DFT results

amorphous SiO<sub>2</sub> with 4.1×10¹⁴ OH/cm², H2 adsorbed on a full inhibitor layer of (diethylamino)trimethylsilane (bound by SiMe3(NEt2) + H* → SiC3H9* + C4H11N; 2.8 per nm²), 1.45 nm² supercell
functional: transition-state theory on HSE06-D3(BJ)//r2SCAN+rVV10
remark: r2SCAN+rVV10 missed its lab check on layers' densities and losses; one patch of a glass that a learned potential made; the slab has a lower form
log10 k<sub>des</sub> (k<sub>des</sub> in s⁻¹) for desorption of the intact molecule at 150 °C: 11.6
log10 k<sub>des</sub> (k<sub>des</sub> in s⁻¹) for desorption of the intact molecule at 250 °C: 11.6
log10 k<sub>des</sub> (k<sub>des</sub> in s⁻¹) for desorption of the intact molecule at 350 °C: 11.5
log10 k<sub>des</sub> (k<sub>des</sub> in s⁻¹) for desorption of the intact molecule at 450 °C: 11.4